Computed values

formula  symmetry  system  functional  remark  result  measured
Ba2PdAu3Ga4  P-4m2  neutral Ba vacancy, 30-atom cell, from the pure elements  PET-OMAD-S (machine-learned potential)  -  formation enthalpy 3.0 eV  -
KAg<sub>3</sub>Te<sub>2</sub>(1 1 0) slab  C2/m  8.6 Å film  PBEsol+D3(BJ)  -  E<sub>vac</sub> − E<sub>CBM</sub> 3.1 eV  -
Fr2KFeF6  Fm-3m  -  r2SCAN  -  highest spin moment of any atom 4.261 Bohr magnetons  -
ordered Hg<sub>0.5</sub>Zn<sub>0.5</sub>S(1 0 0) slab  Pna2<sub>1</sub>  10.2 Å film  HSE06  -  γ<sub>surf</sub> 0.3 J/m^2  -
YScO<sub>3</sub>  R3  lead-on-scandium substitution (site 2 of 2), 1 in 8  WC  -  cell spin magnetic moment 1 Bohr magnetons; highest spin moment of any atom 0.211 Bohr magnetons  -
Y5Pd4In  P4/mmm  -  PET-OMAD-S (machine-learned potential)  -  mean atomic volume 22 A^3/atom  -
SrCu<sub>2</sub>In<sub>5</sub>(0 0 1) slab  C2/m  8.1 Å film  HSE12  -  work function φ 4.1 eV  -
SrTiPt<sub>2</sub>Al  I-4m2  neutral antisite aluminum on the titanium sublattice, 25-atom cell  HSE06  -  mean density of states in a window of roughly ±0.4 eV centred on E<sub>F</sub> 0.586 states/eV per atom  -
Zr6GaO  R-3  -  r2SCAN  -  lattice parameter a 8.476 Å; length of lattice vector c 7.587 Å; density ρ 6.682 g cm⁻³; average nearest-neighbor distance 2.367 Å; mean separation ⟨d⟩ between gallium and its 12 closest neighbors 3.131 Å  -
ScZrCoSi2  C2/m  (010) surface, 7.7 Å film  PBEsol  -  γ<sub>surf</sub> 2.5 J/m^2  -
Ba2MgSn6  P-3m1  -  MACE-MPA-0 (machine-learned potential)  -  E<sub>f</sub> -0.4 eV per atom  -
Sc<sub>3</sub>FeC<sub>4</sub>(1 0 0) slab  Immm  5.0 Å film  HSE06  -  calculated band-gap energy 0.0 eV  bulk Sc3FeC4 (Immm): band gap = 0 eV (a metal, no gap)
ordered Sn<sub>0.6</sub>Ge<sub>0.4</sub>  Cm  neutral vacancy on the tin sublattice (site 1 of 6), 30-atom cell, Ge-rich  r2SCAN  -  formation enthalpy 1.9 eV  -
CdAlSbS  R3m  -  PBEsol  -  lowest Γ-point phonon frequency excluding acoustic modes (imaginary reported as negative) 46.02 cm^-1  -
CrNi<sub>5</sub>(1 1 0) slab  P4/mmm  8.6 Å film  r2SCAN  doubtful: the cells may be in different spin or electronic states, so their differences needn't come from the stated change  γ<sub>surf</sub> 2.4 J/m^2  -
Co3N  P6322  As substituting for N, 1 in 6  r2SCAN  -  mean density of states in a window of roughly ±0.4 eV centred on E<sub>F</sub> 0.866 states/eV per atom; spin polarization P close to the Fermi level -48.47 %; cell spin magnetic moment 23.66 Bohr magnetons; highest spin moment of any atom 1.412 Bohr magnetons  -
BeZn<sub>3</sub>Se<sub>4</sub>(11-20) slab  R3m  9.7 Å film  HSE06  -  calculated band-gap energy 3.1 eV  -
In3GaAl2As2P4  Cm  -  r2SCAN  -  m<sub>h</sub>* (harmonic average over directions) 0.227 m0; ΔE<sub>mix</sub> vs. Cm In<sub>3</sub>GaAl<sub>2</sub>As<sub>6</sub> and Cm In<sub>3</sub>GaAl<sub>2</sub>P<sub>6</sub> 0.200 meV atom⁻¹  -
CdAg<sub>5</sub>Al<sub>10</sub>  Cm  close pair  PBEsol  -  mean density of states in a window of roughly ±0.4 eV centred on E<sub>F</sub> 0.333 states/eV per atom  -
CoPt<sub>3</sub>  I4/mmm  iron-on-cobalt substitution, 1 in 8  MACE-MPA-0 (machine-learned potential)  -  substitution energy -0.6 eV  -
Ba<sub>2</sub>SrInO  P4/mmm  -  HSE06  -  mean density of states in a window of roughly ±0.4 eV centred on E<sub>F</sub> 0.482 states/eV per atom  -
LiSbO<sub>3</sub>(11-20) slab  R-3c  10.4 Å film  PBEsol  -  γ<sub>surf</sub> 1.5 J/m^2  -
La<sub>2</sub>SnI<sub>2</sub>  R-3m  strontium-on-lanthanum substitution, 1 in 14  rVV10  -  substitution energy 0.3 eV  -
delafossite CuAlO2  R-3m  -  BLYP  -  calculated largest eigenvalue gap in the neighborhood of the Fermi level 2.097 eV; calculated E<sub>LUMO</sub> − E<sub>HOMO</sub> 2.097 eV  -